DFT results

[PBEsol on HSE06 geometries] slab of GaN with SiO₂-covered polar faces, Ga dangling bond (backed by three N) with Ge in place of the Ga (charge 0; 0.4 Å into the GaN from the interface at the Ga face (0001) of GaN; nearest its centre are Ge at 0.0 Å, N at 2.0 Å and N at 2.0 Å) in a stack (remark: atoms' shifts narrowly missed their lab check; one small model of the interface): defect-induced initial-state Ga 2p binding-energy shift averaged over 2 atoms 3.4 Å from the defect center = -0.01 eV, defect-induced initial-state O 1s core-level shift for one atom 3.4 Å from the defect center = 0.03 eV